With r2SCAN with hybrid band edges, we obtain for amorphous P2Si2O9 on GaN (remark: a learned potential made the glass) a valence band offset E<sub>v</sub>(GaN) − E<sub>v</sub>(P<sub>2</sub>Si<sub>2</sub>O<sub>9</sub>) of 1.776 eV.

Calculations on Ba<sub>3</sub>P<sub>14</sub>(011) deposited on AlInN<sub>2</sub>(110) [wurtzite (10-10)] with r2SCAN+rVV10 with HSE06 band edges yield a valence band offset E<sub>v</sub>(Ba<sub>3</sub>P<sub>14</sub>) − E<sub>v</sub>(AlInN<sub>2</sub>) of 1.51 eV and a conduction band offset E<sub>c</sub>(Ba<sub>3</sub>P<sub>14</sub>) − E<sub>c</sub>(AlInN<sub>2</sub>) of 1.43 eV.

With r2SCAN with HSE06 band edges, we obtain for Er2Pt on AlN(000-1) (remark: this method failed its lab check; 4f levels left out) an electron barrier height of 1.99 eV and a hole barrier height of 3.61 eV.

Calculations on the Ga<sub>2</sub>AsP(110)/Yb interface with r2SCAN with HSE06 band edges (remark: this method failed a lab check: a barrier's change between two contacts on one III–V crystal; this method failed a lab check: a barrier's change between two nitrides or other such compounds on Si or Ge) yield an electron barrier height of 1.03 eV and a hole barrier height of 0.77 eV.

Calculations on the La<sub>10</sub>Si<sub>8</sub>O<sub>3</sub>(10-10)/SiO<sub>2</sub>(100) [I-42d] interface with r2SCAN+rVV10 with HSE06 band edges (remark: this method failed a lab check: a barrier's change between two metals on one substrate) yield an electron barrier height of 2.26 eV and a hole barrier height of 5.57 eV.

Calculations on the amorphous PTaO<sub>5</sub>/4H-SiC interface with r2SCAN with hybrid band edges (remark: a learned potential made the glass; this method failed a lab check: barrier for electrons) yield a conduction band offset E<sub>c</sub>(PTaO<sub>5</sub>) − E<sub>c</sub>(4H-SiC) of 1.472 eV.

Calculations on the Si(001)/ErGa<sub>3</sub> interface with r2SCAN with HSE06 band edges (remark: this method failed its lab check; 4f levels left out) yield an electron barrier height of 0.25 eV and a hole barrier height of 0.87 eV.

Calculations on AlAs(110) deposited on InP(110) with r2SCAN+rVV10 (remark: this method missed its lab check) yield a conduction band offset E<sub>c</sub>(AlAs) − E<sub>c</sub>(InP) of 0.42 eV.

With r2SCAN+rVV10 with HSE06 band edges, we obtain for the Y<sub>2</sub>C(0001)/SrCN<sub>2</sub>(01-12) interface (remark: this method failed a lab check: a barrier's change between two metals on one substrate) an electron barrier height of 0.83 eV and a hole barrier height of 3.57 eV.

With r2SCAN+rVV10 with HSE06 band edges, we obtain for Ca<sub>2</sub>SiO<sub>4</sub>(100) deposited on NaErS<sub>2</sub>(0001) (remark: 4f levels left out) a valence band offset E<sub>v</sub>(Ca<sub>2</sub>SiO<sub>4</sub>) − E<sub>v</sub>(NaErS<sub>2</sub>) of -1.37 eV and a conduction band offset E<sub>c</sub>(Ca<sub>2</sub>SiO<sub>4</sub>) − E<sub>c</sub>(NaErS<sub>2</sub>) of 1.42 eV.

With r2SCAN, we obtain for Hf3Rh5 on BeTe(001) an interfacial energy per unit area (γ<sub>int</sub>) of 1.08 J/m^2.

Calculations on Fe<sub>3</sub>C(011) on top of NiSb<sub>2</sub>(010) with r2SCAN+rVV10 yield a separation work of 2.38 J/m^2, a closest atomic contact across the interface of 2.48 angstrom and a contact potential difference Φ(Fe<sub>3</sub>C) − Φ(NiSb<sub>2</sub>) of -0.70 eV.

With r2SCAN+rVV10, we obtain for P6/mmm ThNi2(10-11) on I4/mmm TiGa3(112) a separation work of 2.75 J/m^2, a closest atomic contact across the interface of 2.36 angstrom and a contact potential difference Φ(ThNi<sub>2</sub>) − Φ(TiGa<sub>3</sub>) of -0.82 eV.

Calculations on CuAu(101)/MgSiN<sub>2</sub>(100) with r2SCAN+rVV10 yield a film–substrate separation of 2.15 angstrom.

Calculations on the LaLu<sub>0.75</sub>Al<sub>0.25</sub>O<sub>3</sub>/KNb<sub>0.5</sub>Ta<sub>0.5</sub>O<sub>3</sub> heterojunction, coherently strained to (001)-oriented BaTiO<sub>3</sub> with a dielectric-dependent hybrid+SOC (remark: this method failed a lab check: barrier for electrons) yield a conduction band offset E<sub>c</sub>(KNb0.5Ta0.5O3) − E<sub>c</sub>(LaLu0.75Al0.25O3) of -3.536 eV.

Calculations on Ni(111)/polar orthorhombic hafnia-type HfO<sub>2</sub>(210) with r2SCAN+rVV10 (remark: this method failed a lab check: a work of adhesion's change between two substrates) yield an ideal work of separation (W<sub>sep</sub>) of 1.52 J/m^2, a metal–substrate work of adhesion W<sub>a</sub> (not exceeding 2σ_metal) of 1.52 J/m^2 and a contact angle of 113 deg.

With r2SCAN with HSE06 band edges, we obtain for the AlSb(001)/Ho interface (remark: this method failed a lab check: a barrier's change between two contacts on one III–V crystal; this method failed a lab check: a barrier's change between two nitrides or other such compounds on Si or Ge; 4f levels left out) an electron barrier height of 0.60 eV and a hole barrier height of 0.97 eV.

Calculations on C2/c Nb2O5(001) on Pmn21 Cu2MgSiS4(010) with r2SCAN+rVV10 with HSE06 band edges yield a valence band offset E<sub>v</sub>(Nb<sub>2</sub>O<sub>5</sub>) − E<sub>v</sub>(Cu<sub>2</sub>MgSiS<sub>4</sub>) of -2.72 eV and a conduction band offset E<sub>c</sub>(Nb<sub>2</sub>O<sub>5</sub>) − E<sub>c</sub>(Cu<sub>2</sub>MgSiS<sub>4</sub>) of -1.72 eV.

With r2SCAN+rVV10 with HSE06 band edges, we obtain for I41/amd YSi2(001) on P42/nmc ZrO2(001) (remark: this method failed a lab check: a barrier's change between two metals on one substrate) an electron barrier height of 1.02 eV and a hole barrier height of 4.67 eV.

With r2SCAN+rVV10, we obtain for ScSb(100) on top of RuSb<sub>2</sub>(101) (remark: this method failed a lab check: work of separation) a separation work of 1.36 J/m^2.

Calculations on Pt-for-Ti substitution at the Ti<sub>5</sub>Si<sub>3</sub>/Si interface, Ti<sub>5</sub>Si<sub>3</sub>(10-11) ∥ Si(001) (areal density 1.69 × 10¹⁴ cm⁻²) with r2SCAN (remark: another sort of site lies lower; a nearly equal site gives another shift; an idealized interface; this method failed its lab check) yield a change in n-type Schottky barrier height (doped − undoped) of 0.29 eV.

With r2SCAN+rVV10, we obtain for Ta(110)/TiO2-terminated BaTiO<sub>3</sub>(001) a film–substrate separation of 1.72 angstrom.

With r2SCAN with HSE06 band edges, we obtain for the Si(111)/MnSi interface, with Ge segregated at the interface (remark: this method failed its lab check) an electron barrier height of 0.41 eV and a hole barrier height of 0.71 eV.

As measured, the interface of AlSb with InAs has a conduction band offset of 1.35 eV (in size). As measured, the interface of InAs with AlSb has a valence band offset of 0.11 eV (AlSb's edge is the higher, 300 K). Calculations on AlSb(111)B deposited on InAs(111)A, coincidence cell 4 with r2SCAN+rVV10 with HSE06 band edges (remark: not checked against measurements) yield a valence band offset E<sub>v</sub>(AlSb) − E<sub>v</sub>(InAs) of 0.17 eV and a conduction band offset E<sub>c</sub>(AlSb) − E<sub>c</sub>(InAs) of 1.43 eV.